First-principles data

When ZrHfBrCl5 (space group Cm) is calculated with rev-vdW-DF2, the density is 4.118 g/cm³, the mean distance to the nearest neighbour is 2.536 Å, the lattice constant a is 6.479 Å, the lattice constant b is 10.92 Å, the lattice constant c is 6.004 Å and the β of the conventional cell is 90.24 °. When TaNbC (space group P3m1) is calculated with DFT-PBEsol, the energy of formation is -0.6 eV/atom. We ran MACE-MPA-0 (machine-learned potential) on BaSr2Ti3O9 (space group P-3m1) and found that its bulk modulus is 174 GPa. We ran DFT-r2SCAN on HfNiSi2 (space group Pmn2_1) and found that its density of states within about 0.4 eV of the Fermi level is 0.284 states/eV per atom. We ran DFT-PBEsol on InGa2AsP2 (space group P4mm) and found that its density of states within about 0.4 eV of the Fermi level is 0.372 states/eV per atom. When the (11-20) surface plane of CuPt-ordered Ga2PAs (4.0 Å film) is calculated with DFT-PBE, the ionization energy is 5.4 eV. We ran DFT-r2SCAN on CoWP (space group Pnma) and found that its calculated band gap is 0.0 eV. When a neutral vacancy on the gallium sublattice (V_{Ga}) (next to 1 P and 3 Sb) in Ga2PSb (space group R3m) (32-atom cell, from the pure elements) is calculated with DFT-PBEsol (remark: doubtful), the defect formation energy is 1.4 eV. We ran DFT-PBE on Zr2CoFeIn (space group Cmmm) and found that its volume is 18 Å³/atom. We ran DFT-PBEsol on a slab cut parallel to the (010) plane of NiSi (about 10 Å thick, with Co for the outermost Ni) and found that its net moment is 0.0 μB/atom. When the (001) surface plane of B20 MnSi (8.9 Å film) is calculated with DFT-PBEsol, the work function is 4.4 eV. We ran DFT-PBEsol on In3P2As (space group P3m1) and found that its lattice constant a is 4.205 Å and its lattice constant c is 10.30 Å. When the (110) surface plane of Ag (8.5 Å film) is calculated with DFT-PBE (remark: doubtful: it includes the strain energy of another functional's geometry), the surface energy is 0.8 J/m2. When Ag (Fm-3m) is measured, the mean surface energy is 1.14 J/m² (crystal-vapor). We ran DFT-PBE on the (001) surface plane of orthorhombic NiGe (space group Pnma) (11.7 Å film) and found that its density of states within about 0.2 eV of the Fermi level is 0.504 states/eV per atom. We ran PBE+D3(BJ) on a 2D form of NbSSe (space group P6_3mc) (1 layer) and found that its cleavage energy is 0.6 J/m2. When TiZrO4 (space group P4/nbm) is calculated with PET-OMat-S (machine-learned potential), the volume is 11 Å³/atom.